r²SCAN predicts that tetragonal Ba1 P1 Ru1 (space group P4/nmm, #129) has a density of states within about 0.4 eV of the Fermi energy of 0.560 states/eV per atom, a G_VRH of 20.17 GPa, a polycrystalline Young's modulus (Hill) of 51.59 GPa, a C11 of 129.8 GPa, a C12 of 34.81 GPa and a C13 of 12.38 GPa.